DFT results

| formula | system | functional | remark | integrated IR absorption intensity per cell, polarised along the surface normal [km/mol] |
|---|---|---|---|---|
| OH-terminated amorphous SiO$_{2}$ (4.1 OH nm⁻²) | band of the Si-O stretch of OH bonded to Si (mixed with the bend of OH bonded to Si; motion of the slab's own bonds; the highest in wavenumber of 3 such; one mode per cell) at the reacting site after the step (O)2Hf(NEtMe)2* + H2O → (O)2Hf(NEtMe)(OH)* + HNEtMe (earlier: Hf(NEtMe)4 binds at O-H and loses NEtMe as HNEtMe, then the grafted group loses NEtMe as HNEtMe to another O-H), cell area 1.5 nm² | r2SCAN+rVV10 | not checked against measurements; one small patch, and a learned potential made the glass; the product may have lower forms | 1.2 |